Calculations on Sn4S7Se in R3m (at 4.5 GPa) with HSE06 yield a calculated smallest direct gap of 1.652 eV. With DD-PBE0, we obtain for MgCdHg3S5 in R3m a calculated smallest direct gap of 1.004 eV. With PBEsol, we obtain for Sr$_{2}$CaSb$_{2}$ (strontium calcium antimonide) in Cmc2$_{1}$ a calculated smallest direct gap of 1.048 eV. In experiments on Cu3N (Pm-3m), the smallest direct gap is 1.9 eV (direct Tauc gap, N-rich film sputtered in N2+Ar at 5.0 Pa, surface oxidised, transmission). Calculations on cubic Cu$_{3}$N with MS-B86bl yield a calculated smallest direct gap of 0.738 eV.